First-principles data

According to r2SCAN, monoclinic Ga5Cu2Y4 (No. 10) has an average Bader volume of Y of 16.3 Å^3, an average Bader volume of Cu of 19.6 Å^3 and an average Bader volume of Ga of 24.5 Å^3.
According to r2SCAN, Cr3Mn3Ni16Si7 (R3m) has an average Bader volume of Cr of 11.9 Å^3, an average Bader volume of Mn of 11.8 Å^3, an average Bader volume of Ni of 11.8 Å^3 and an average Bader volume of Si of 10.9 Å^3.
According to r2SCAN, orthorhombic PdYGe2 (No. 63) has an average Bader volume of Y of 16.1 Å^3, an average Bader volume of Pd of 20.9 Å^3 and an average Bader volume of Ge of 20.2 Å^3.
At the r2SCAN level, rhombohedral Cd2LiIO6 (No. 148) shows an average Bader volume of Li of 3.1 Å^3, an average Bader volume of Cd of 14.4 Å^3, an average Bader volume of I of 8.2 Å^3 and an average Bader volume of O of 12.7 Å^3.
At the r2SCAN level, orthorhombic In2PtPd3 (No. 65) shows an average Bader volume of Pd of 16.8 Å^3, an average Bader volume of Pt of 18.9 Å^3 and an average Bader volume of In of 15.1 Å^3.
At the r2SCAN level, Rh4Zn3Ge (I4/mmm) shows an average Bader volume of Rh of 15.9 Å^3, an average Bader volume of Zn of 10.3 Å^3 and an average Bader volume of Ge of 12.0 Å^3.
According to r2SCAN, tetragonal PdCo2Ti5Zr2 (No. 127) has an average Bader volume of Zr of 19.3 Å^3, an average Bader volume of Ti of 12.4 Å^3, an average Bader volume of Co of 20.2 Å^3 and an average Bader volume of Pd of 25.3 Å^3.
According to r2SCAN+rVV10, AsSe (P212121) has an average Bader volume of As of 24.0 Å^3 and an average Bader volume of Se of 31.3 Å^3.
According to r2SCAN, orthorhombic RhSc3C4 (No. 71) has an average Bader volume of Sc of 9.5 Å^3, an average Bader volume of Rh of 16.1 Å^3 and an average Bader volume of C of 12.0 Å^3.
At the r2SCAN level, rhombohedral Cu3Pd3Hf2 (No. 155) shows an average Bader volume of Hf of 13.1 Å^3, an average Bader volume of Pd of 17.8 Å^3 and an average Bader volume of Cu of 13.7 Å^3.
According to r2SCAN, tetragonal Ga2Zn6Sr (No. 123) has an average Bader volume of Sr of 18.6 Å^3, an average Bader volume of Zn of 16.0 Å^3 and an average Bader volume of Ga of 21.0 Å^3.
At the r2SCAN+rVV10 level, Na7USe6 (R3) shows an average Bader volume of Na of 10.5 Å^3, an average Bader volume of U of 20.0 Å^3 and an average Bader volume of Se of 46.0 Å^3.